Calculated properties

DFT-r2SCAN run on Ni3SbAs (Pnma) finished: calculated density = 8.74 g cm⁻³, energy above the convex hull of competing phases = 69 meV/atom, cohesive energy Ec = 4.06 eV/atom, electronic density of states at the Fermi level N(EF) = 0.52 per eV per atom
DFT-r2SCAN run on Rb2Ir3Ge2As (Cmcm) finished: calculated density = 8.38 g cm⁻³, energy above the convex hull of competing phases = 52 meV/atom, cohesive energy Ec = 4.56 eV/atom, electronic density of states at the Fermi level N(EF) = 0.17 per eV per atom
optB86b-vdW run on Y3O4HSe (C2) finished: calculated density = 5.16 g cm⁻³, energy above the convex hull of competing phases = 22 meV/atom
DFT-r2SCAN run on Sc3HfZrCN4 (I4mm) finished: calculated density = 6.67 g cm⁻³, energy above the convex hull of competing phases = 26 meV/atom, cohesive energy Ec = 7.02 eV/atom, electronic density of states at the Fermi level N(EF) = 0.12 per eV per atom